Compound, Symmetry, Functional, Remark, Result
Mg2Cd2SeTe3, C2, DFT (PBEsol), without LO-TO splitting, ω_max(Γ) 272 cm^-1
NbRu3Al2, Cmmm, DFT (PBEsol), -, a 4.286 angstrom; b lattice parameter 12.73 angstrom; length of lattice vector c 3.072 angstrom; theoretical density 8.916 g/cm3; nearest-neighbor distance averaged over all atoms 2.609 angstrom; distance from niobium to the closest atom in its first coordination shell 2.637 angstrom